First-principles data

HSE06 run on N_O defect in a-In-Zn-O (In/Zn = 1/2), mean over sites (remark: a learned potential made the glass; not checked against measurements, and a related check on crystals missed; a single hole may be bound too weakly) finished: U_eff = -0.19 eV
r2SCAN+rVV10 run on Ge(111) with every top Ge atom bearing a single F, etch step Cl2(g) → Cl (on a further Ge) + Cl (on a further Ge), with the surface's Ge-Ge and Ge-Ge parted, and Ge-F formed (the first reaction of Cl2 near the Ge-Ge back bond of (*Ge)GeF3; once the site has reacted with 2 F2), 1.25 nm² cell (remark: not checked against measurements; an adsorbed atom starts beneath the surface) finished: adsorption energy before reaction (negative if bound) = -0.29 eV
LAK on r2SCAN geometries run on a-InGaZnO (In:Ga:Zn = 1:4:1), O vacancy holding one H (charge 0; as H on metal; the missing O was bonded to 2 Ga; nearest metals Ga at 1.7 Å, Ga at 2.1 Å, Ga at 2.7 Å, Zn at 2.8 Å and Zn at 3.1 Å) (remark: not checked against measurements; a learned potential made the glass; it may ionize in a larger cell; this form is never the stable one in HSE06) finished: overall ESR hyperfine broadening from In, Ga and H nuclei (standard deviation σ) = 71.4 mT, rms width of the whole ESR spectrum from In, Ga and H hyperfine coupling with the dominant nucleus omitted = 35.2 mT, participation ratio P of the spin distribution (~170-atom cell, whole cell = 1) = 0.052
r²SCAN run on amorphous indium zinc oxide with an atomic In:Zn ratio of 1:1, O atom (bonded to 1 In and 3 Zn; 2.99 Å from the defect) at interstitial H (charge -1; as a hydroxyl; nearest metals Zn at 2.6 Å, Zn at 2.6 Å, In at 2.7 Å, In at 2.7 Å and Zn at 3.0 Å) (remark: not checked against measurements; a learned potential made the glass; it may ionize in a larger cell; metals trap two of the electrons, and in HSE06 such forms are almost never as stable as charge +1; includes a lasting rearrangement of the glass; without the cell's charged background, about 0.2 eV higher per unit of positive charge; with the core hole its sign may differ) finished: initial-state oxygen 1s core-electron binding energy minus its mean value in the film without defects = 0.21 eV, initial-state O 1s core-level binding energy shift relative to the same atom in the defect-free structure = -0.20 eV
HSE06 run on zincblende SiGe [F-43m], silicon-site vacancy neighboring a hydrogen interstitial defect (V_Si–H_i), an ordered alloy, net spin 0 μB at charge +1 and 1 μB at charge 0 (remark: from an extrapolated curve; such barriers missed their lab check, and real ones can be far lower) finished: classical electron-capture energy barrier from the crossing of the configuration-coordinate curves, initial charge +1 = 1.41 eV
r²SCAN run on WC [P-6m2], WC-type structure, in shear on (11-22) along [-1-123], other stresses relaxed finished: min. phonon freq. (24.5% shear strain, small-supercell q-points, excl. Γ acoustic modes, imaginary if < 0) = 3.28 THz
HSE06-D3(BJ)//r2SCAN+rVV10 run on clean (0001) face of AlN in the (2×2) aluminum-adatom phase, neutral P atom on N's site, 1.00 nm² cell (remark: r2SCAN+rVV10 missed its lab check) finished: segregation energy from the sixth atomic layer to the second atomic layer (negative if favourable) = -2.00 eV
PBEsol ΔSCF on r2SCAN+rVV10 geometries run on clean Co(0001) surface, Ti atom (in Cl3Ti; bonded to 3 Cl, and to 2 Co of the surface) of the adsorbed product of the step TiCl4 → TiCl3* + Cl*, coverage 1.19 per nm² (remark: not checked against measurements; the product may have lower forms; about the mean of a spin-split line; less sure for a transition metal in a compound) finished: work-function-corrected Ti 2p3/2 binding energy shift vs. Ti with 4 bonded Cl neighbours in TiCl4 vapour (Φ of the adsorbate-free surface added) = -4.71 eV
r2SCAN ΔSCF on r2SCAN+rVV10 geometries run on clean Al(111) surface, surface Al atom (bonded to 8 Al, and to C of the adsorbate; 0.1 Å below the adsorbate-free surface's top heavy atom; one of 3 alike) beside reacted hexafluorobutadiene (split into 2 × F (on Al) and C4F4 (on Al)), coverage 0.91 per nm² (remark: its lab check passed, but had no case like this; other products may be lower) finished: Al 2p3/2 BE (vs. EF, one-point calibration to experiment) = 72.59 eV, ΔEB(Al 2p3/2) relative to the substrate line = -0.06 eV, Al 2p3/2 CLS in the initial-state approximation, relative to the substrate peak = -0.13 eV, Al 2p3/2 final-state shift vs. the substrate line = 0.07 eV
r2SCAN molecular dynamics run on fluorinated monoclinic HfO2 (001) bearing 7.6 bridge-bonded F/nm², then modified by 0.9/nm² substitutions of 2 F for an O, recoil ejection of HfF4 from the surface, kick along the outward normal to the group HfF4 as a whole with ligands that it shared with its neighbours, which has 3 Hf-O and 3 F-Hf bonds to the surface and whose Hf lies 1.70 Å below the highest atom, 1.06 nm² cell at 0 K (remark: not checked against measurements; may be off, as the trajectory didn't conserve energy well) finished: estimated outward kinetic energy of the ejected HfF4 after a recoil of 12.74 eV = 1.50 eV
RPBE ΔSCF on r2SCAN+rVV10 geometries run on (2×2) phase of fcc-site O on Ir(111) at 1/4 ML coverage, C atom (bonded to 3 H and Si; one of 3 alike) of intact adsorbed SiMe3(OH), coverage 0.98 per nm² (remark: its lab check passed, but had no case like this) finished: C 1s BE (vs. EF, one-point calibration to experiment) = 283.84 eV
r2SCAN on HSE06 geometries run on HfZrO4 [Pc], W on Hf's site next to a vacancy of O, polar orthorhombic phase, Hf and Zr in alternate (001) planes, charge +1, spin 1/2, on the O site with 2 Hf and 2 Zr at a mean 2.19 Å, about C1 symmetry, nucleus: Hf with 7 O at 2.04 to 2.24 Å, 3.5 Å from the atom with the most spin (remark: hardly checked against measurements for such a metal; the isotropic part lacks core polarization) finished: ¹⁷⁷Hf isotropic hyperfine parameter a_iso = 16.5 MHz, ¹⁷⁷Hf anisotropic hyperfine parameter b (A∥ = a + 2b) = 0.73 MHz
r²SCAN run on amorphous indium gallium oxide with an atomic In:Ga ratio of 1:2, Ga atom (bonded to 5 O; 3.67 Å from the defect) at an O vacancy holding one H (charge -1; as H on metal; the missing O was bonded to 1 In and 2 Ga; nearest metals Ga at 1.7 Å, Ga at 1.9 Å, In at 2.2 Å, In at 3.2 Å and Ga at 3.5 Å) (remark: not checked against measurements; a learned potential made the glass; the structure isn't a minimum in HSE06; metals trap two of the electrons, and in HSE06 such forms are almost never as stable as charge +1; without the cell's charged background, about 0.2 eV higher per unit of positive charge; with the core hole its sign may differ) finished: initial-state gallium 1s core-electron binding energy minus its mean value in the film without defects = -0.49 eV, initial-state Ga 1s core-level binding energy shift relative to the same atom in the defect-free structure = -0.09 eV
HISS + transition-state theory with a kT/h prefactor run on near-interface V_N, SiO2 on the polar faces of GaN, 0.7 Å into the GaN from interface 2, the N face, (000-1), of GaN against SiO2, total charge +2, reaction: H in the N vacancy → the vacancy + H on a nearby anion (remark: one path at one site in one model; may include a change elsewhere in the stack; not checked against measurements) finished: log10(kf/s⁻¹) with zero-point energy correction at 125 °C = -6.8, log10(kf/s⁻¹) with zero-point energy correction at 400 °C = 1.5, log10(k_rev/s⁻¹) with zero-point energy correction at 125 °C = -11.8, log10(k_rev/s⁻¹) with zero-point energy correction at 400 °C = -1.4
PBEsol on HSE06 geometries run on monoclinic ZrO2 [P21/c], chlorine dopant on an oxygen site neighboring a lanthanum dopant on a zirconium site (ClO–LaZr), charge +1, spin 1/2, on the O site with 3 Zr at a mean 2.09 Å, about C1 symmetry, nucleus: Zr with 6 O at 2.03 to 2.32 Å and 1 Cl at 2.49 Å, 2.32 Å from the atom with the most spin (remark: this charge is never the stable one) finished: ⁹¹Zr quadrupole coupling constant CQ = 59.7 MHz, site spin magnetisation (Voronoi-cell integration) = -0.006 electrons
GGA-PBEsol run on Ni substituting for Mo at the coincidence interface of tetragonal MoSi2(110) with Ti-terminated TiN(111), one solute atom per 0.71 nm², matched at 4:9 surface cells, rotated by 0.1°, TiN strained by 0.9% and 0.6% (remark: the same calculation in r2SCAN missed its lab check; an idealized interface, with no sites tried inside the TiN; the conductor would break within itself first) finished: Rice-Wang change in cleavage work per impurity atom (negative when embrittling), impurity left on the MoSi2 side of the cleaved interface = -0.59 eV
LAK on r2SCAN geometries run on a-InGaZnO (In:Ga:Zn = 2:3:1), O atom (bonded to 2 Ga; to 2 Ga and 1 Zn without the defect; 3.49 Å from the defect) at interstitial H (charge -1; as H on metal; nearest metals Ga at 1.7 Å, Zn at 1.7 Å, Ga at 2.5 Å, In at 3.5 Å and In at 3.6 Å) (remark: such values missed their lab check; a learned potential made the glass; usually not the lowest form at this charge; includes a lasting rearrangement of the glass) finished: ¹⁷O quadrupolar coupling constant C_Q = -5.89 MHz
rev-vdW-DF2 run on subsurface interstitial O under the stepped Rh(211) surface, 1.4 O atoms/nm², most stable site up to 2.15 Å deep (remark: this method missed its lab check on pure metals) finished: ΔE_abs of O vs. gas-phase H2O − H2 (negative = exothermic) = 2.38 eV, ΔE relative to on-surface O = 2.43 eV
GGA-PBEsol run on molybdenite (MoS2) [P63/mmc], fluorine dopant on a sulfur site neighboring an oxygen dopant on a sulfur site (FS–OS), 2H polytype, at the measured lattice, charge -1, Cs symmetry, local vibrational mode: the 2nd highest of 4 (remark: may lie within the host's longitudinal optical band) finished: wave number within the harmonic approximation = 494 cm^-1
RPBE//rev-vdW-DF2 run on reaction SiH* → H* + Si* on Si-terminated Mo3Si(110) precovered with 8.9 C per nm², 1.35 nm² cell (remark: the barrier may be far too high, as the path may not begin at the reactant's lowest pose; the surface itself rearranges; the layer rearranges into a higher form than its reference, and a lower one may exist; may include a further rebuilding of the surface) finished: TS energy shift, covered minus clean surface, gas-referenced = 1.29 eV
GGA-PBEsol run on NiAl [Pm-3m], O atom adsorption on the (110) surface, unreconstructed, with the step along [1-11], on the vicinal (5 4 -1) surface with terraces 10.5 Å wide, one O per 9.9 Å of step, with O at the step, bonded to 1 Al of the step's edge, 1 Al of the terrace and 1 Ni of the step's edge (remark: not checked against measurements) finished: ΔE vs. lowest-energy terrace site = -0.29 eV
GGA-PBEsol run on Nb solute at the (11-23)[1-100] symmetrical tilt grain boundary in hcp Ru, one solute atom per 0.83 nm² (remark: the same calculation in r2SCAN missed its lab check) finished: segregation energy at the most stable site, relative to a substitutional site in bulk Ru (negative = favorable segregation) = -0.95 eV
HSE06 (partly with r2SCAN force constants) + T-matrix and Boltzmann transport run on zincblende BP, lanthanum dopant on a boron site (LaB), charge +1, 1 unpaired electron, La relaxed off the site, no free-carrier scattering, 1e20 defects/cm³ (remark: the same calculation in r2SCAN missed its lab check on dopants that give free carriers; leaves out scattering by the defect's spin or reorientation; rough, as its electronic state depends on the k-points) finished: mean rate of pure mass-difference scattering of phonons by defects at 1.5 THz = 0.73 ns⁻¹, mean rate of pure mass-difference scattering of phonons by defects at 2 THz = 2.9 ns⁻¹, mean rate of pure mass-difference scattering of phonons by defects at 3 THz = 35 ns⁻¹, mean rate of pure mass-difference scattering of phonons by defects at 4 THz = 540 ns⁻¹, mean rate of pure mass-difference scattering of phonons by defects at 6 THz = 100 ns⁻¹, mean rate of pure mass-difference scattering of phonons by defects at 8 THz = 74 ns⁻¹
HISS run on 4H-SiC, silicon-site vacancy neighboring a hydrogen interstitial defect (V_Si–H_i), on the quasi-cubic site of Si, net spin 1 μB at charge -2 and 0 μB at charge -3 (remark: such values missed their lab check) finished: photon energy of vertical emission on electron capture at charge -2, if radiative = 0.21 eV, vertical optical transition energy for electron ionization at q = -3 = 1.15 eV, vertical optical emission energy, defect to valence band, charge -3 before capture = 2.53 eV, E_opt (vertical), hole photoionization to the valence band from charge -2 = 3.47 eV